DFT results

Compound	Case	Theory	Remark	Result
Si(110), with one H on each top Si atom	reaction SiH4 → SiH3* + H* (opening one of the surface's Si-Si bonds), 1.25 nm² cell, gas at 10 Pa	transition-state theory on ωB97M-V//r2SCAN+rVV10	r2SCAN+rVV10 missed its lab check on sticking probabilities; the product can fall back, so it assumes a further step that takes 1 s; with estimated vibrations	log10 of the site-normalised net rate (s⁻¹) at 150 °C, parallel reactions not considered -31.0; log10 of the site-normalised net rate (s⁻¹) at 250 °C, parallel reactions not considered -24.7; log10 of the site-normalised net rate (s⁻¹) at 350 °C, parallel reactions not considered -20.4; log10 of the site-normalised net rate (s⁻¹) at 450 °C, parallel reactions not considered -17.8
clean W(110)	reaction HfCp2Cl2 → Hf(C5H5)2Cl* + Cl* (HfCp2Cl2 = dichlorobis(cyclopentadienyl)hafnium) at a full inhibitor layer of acetic acid (bound by AcOH → C2H3O2* + ½ H2; 7.4 per nm²), surface cell area 1.48 nm², p = 10 Pa	transition-state theory on optB88-vdW//r2SCAN+rVV10	not checked against measurements; from a constrained structure, not a true saddle; the final products' energy is unknown; with estimated vibrations	log10 of the site-normalised net rate (s⁻¹) at 150 °C, parallel reactions not considered -68.3; log10 of the site-normalised net rate (s⁻¹) at 250 °C, parallel reactions not considered -55.6; log10 of the site-normalised net rate (s⁻¹) at 350 °C, parallel reactions not considered -47.0
SiOCH model surface of methylated a-SiO$_2$ (2.8 Si-CH$_3$/nm², 1.4 OH/nm²)	reaction O-H* + SiMe2(nBu)(NMe2) → O-SiMe2(nBu)* + HNMe2 (SiMe2(nBu)(NMe2) = butyl(dimethylamino)dimethylsilane), surface cell area 1.45 nm², p = 10 Pa	transition-state theory on r2SCAN+rVV10	this method missed its lab check on sticking probabilities; one patch of a glass that a learned potential made; the slab may have a lower form	log10 of the site-normalised net rate (s⁻¹) at 150 °C, parallel reactions not considered 0.1; log10 of the site-normalised net rate (s⁻¹) at 250 °C, parallel reactions not considered -0.7; log10 of the site-normalised net rate (s⁻¹) at 350 °C, parallel reactions not considered -1.2; log10 of the site-normalised net rate (s⁻¹) at 450 °C, parallel reactions not considered -1.5
amorphous Al$_2$O$_3$ surface with an OH density of 7.2 nm⁻²	reaction O-H* + MoO2Cl2 → O-MoO2Cl* + HCl at a full inhibitor layer of butanoic acid (bound by nPrCOOH + OH* → C4H7O2* + H2O; 4.5 per nm²), surface cell area 1.11 nm², p = 10 Pa	transition-state theory on rev-vdW-DF2//r2SCAN+rVV10	not checked against measurements; from a constrained structure, not a true saddle; one patch of a glass that a learned potential made; the constraint may raise the top; the slab has a lower form; the true top may be higher; with estimated vibrations	log10 of the site-normalised net rate (s⁻¹) at 250 °C, parallel reactions not considered -21.7; log10 of the site-normalised net rate (s⁻¹) at 400 °C, parallel reactions not considered -16.9; log10 of the site-normalised net rate (s⁻¹) at 550 °C, parallel reactions not considered -13.8
amorphous Si$_3$N$_4$ with surface densities of 4.3 NH$_2$ and 4.3 NH per nm²	reaction [C2H4S2]H* + MoO2Cl2 → [C2H4S2]MoO2Cl* + HCl at a full inhibitor layer of 1,2-ethanedithiol (bound by ethanedithiol + NH2* → C2H5S2* + NH3; 3.4 per nm²), surface cell area 1.16 nm², p = 10 Pa	transition-state theory on optB88-vdW//r2SCAN+rVV10	not checked against measurements; its edge-sharing tetrahedra may be unusually reactive; one patch of a glass that a learned potential made; the reference layer relaxed to a lower form; the slab has a lower form; with estimated vibrations	log10 of the site-normalised net rate (s⁻¹) at 250 °C, parallel reactions not considered -2.6; log10 of the site-normalised net rate (s⁻¹) at 400 °C, parallel reactions not considered -2.2; log10 of the site-normalised net rate (s⁻¹) at 550 °C, parallel reactions not considered -1.9
clean Cu(111)	reaction Zr(NMe2)4 → Zr(NMe2)3* + NMe2* (Zr(NMe2)4 = tetrakis(dimethylamido)zirconium) at a full inhibitor layer of acetic acid (bound by AcOH → C2H3O2* + ½ H2; 6.7 per nm²), surface cell area 1.48 nm², p = 10 Pa	transition-state theory on optB88-vdW//r2SCAN+rVV10	not checked against measurements; a surface atom is drawn up, over an unknown barrier; an unconfirmed saddle; the inhibitors move aside, over an unknown barrier; the product can fall back, so it assumes a further step that takes 1 s; with estimated vibrations	log10 of the site-normalised net rate (s⁻¹) at 150 °C, parallel reactions not considered -16.3; log10 of the site-normalised net rate (s⁻¹) at 250 °C, parallel reactions not considered -16.6; log10 of the site-normalised net rate (s⁻¹) at 350 °C, parallel reactions not considered -16.7
clean Ru(0001)	reaction HfCp(NMe2)3 → C11H22HfN3* + H* (by C-H scission; HfCp(NMe2)3 = (cyclopentadienyl)tris(dimethylamido)hafnium) at a full inhibitor layer of thiophene (bound by thiophene → C4H4S*; 2.5 per nm²), surface cell area 1.57 nm², p = 10 Pa	transition-state theory on r2SCAN+rVV10	not checked against measurements; assumes that the H is carried off; with estimated vibrations	log10 of the site-normalised net rate (s⁻¹) at 150 °C, parallel reactions not considered -1.8; log10 of the site-normalised net rate (s⁻¹) at 250 °C, parallel reactions not considered -2.8; log10 of the site-normalised net rate (s⁻¹) at 350 °C, parallel reactions not considered -3.5
amorphous HfO$_2$ surface with an OH density of 6.7 nm⁻²	reaction O-H* + HfCpCl3 → O-Hf(C5H5)Cl2* + HCl (HfCpCl3 = trichloro(cyclopentadienyl)hafnium) at a full inhibitor layer of bis(dimethylamino)dimethylsilane (bound by SiMe2(NMe2)2 + H* → SiC4H12N* + C2H7N; 1.7 per nm²), less one molecule per cell,, surface cell area 1.19 nm², p = 10 Pa	transition-state theory on r2SCAN+rVV10	not checked against measurements; from a constrained structure, not a true saddle; one patch of a glass that a learned potential made; the separated products may be too high; with estimated vibrations	log10 of the site-normalised net rate (s⁻¹) at 150 °C, parallel reactions not considered 4.1; log10 of the site-normalised net rate (s⁻¹) at 250 °C, parallel reactions not considered 4.0; log10 of the site-normalised net rate (s⁻¹) at 350 °C, parallel reactions not considered 3.5
m-ZrO$_2$($\bar{1}$11) hydroxylated with 4.5 bridging OH nm⁻²	reaction [C4H9S]* + Ru(EtCp)2 → EtCp* + [C4H9S]Ru(EtCp) (Ru(EtCp)2 = bis(ethylcyclopentadienyl)ruthenium) at a full inhibitor layer of butanethiol (bound by BuSH + OH* → C4H9S* + H2O; 3.0 per nm²), surface cell area 1.33 nm², p = 10 Pa	transition-state theory on ωB97M-V//r2SCAN+rVV10	not checked against measurements; no saddle was found; the products lie above the transition state; with estimated vibrations	log10 of the site-normalised net rate (s⁻¹) at 150 °C, parallel reactions not considered -36.1; log10 of the site-normalised net rate (s⁻¹) at 250 °C, parallel reactions not considered -28.4; log10 of the site-normalised net rate (s⁻¹) at 350 °C, parallel reactions not considered -23.1
Cu$_2$O(100) slab with 5.6 bridge-bonded OH per nm² (native Cu oxide model)	reaction O-H* + Hf(NEtMe)4 → O-Hf(NEtMe)3* + HNEtMe (Hf(NEtMe)4 = tetrakis(ethylmethylamido)hafnium), surface cell area 1.43 nm², p = 10 Pa	transition-state theory on rev-vdW-DF2//r2SCAN+rVV10	this method missed its lab check on sticking probabilities; an upper limit; no saddle was found	log10 of the site-normalised net rate (s⁻¹) at 150 °C, parallel reactions not considered 4.1; log10 of the site-normalised net rate (s⁻¹) at 250 °C, parallel reactions not considered 4.1; log10 of the site-normalised net rate (s⁻¹) at 350 °C, parallel reactions not considered 4.0; log10 of the site-normalised net rate (s⁻¹) at 450 °C, parallel reactions not considered 4.0
clean Mo(110)	reaction MoO2Cl2 → MoO2Cl* + Cl* at a full inhibitor layer of (diethylamino)trimethylsilane (bound by SiMe3(NEt2) → C4H10N* + SiC3H9*; 1.3 per nm²), surface cell area 1.54 nm², p = 10 Pa	transition-state theory on optB88-vdW//r2SCAN+rVV10	not checked against measurements; a lower path may exist; from a constrained structure, not a true saddle; the inhibitors move aside, over an unknown barrier; the top may be a constrained point on the way into the layer; with estimated vibrations	log10 of the site-normalised net rate (s⁻¹) at 250 °C, parallel reactions not considered 3.2; log10 of the site-normalised net rate (s⁻¹) at 400 °C, parallel reactions not considered 2.4; log10 of the site-normalised net rate (s⁻¹) at 550 °C, parallel reactions not considered 1.9
bare TiN(100) surface	reaction C4H9S* → C4H8 + SH* at a full inhibitor layer of butanethiol (bound by BuSH → C4H9S* + ½ H2; 5.6 per nm²), in-plane cell area 1.78 nm²	transition-state theory on rev-vdW-DF2//r2SCAN+rVV10	r2SCAN+rVV10 missed its lab check on layers' densities and losses; the loss may only thin the layer; with estimated vibrations	log10 of the site-normalised net rate (s⁻¹) at 150 °C, parallel reactions not considered -15.7; log10 of the site-normalised net rate (s⁻¹) at 250 °C, parallel reactions not considered -10.1; log10 of the site-normalised net rate (s⁻¹) at 350 °C, parallel reactions not considered -6.3; log10 of the site-normalised net rate (s⁻¹) at 450 °C, parallel reactions not considered -3.5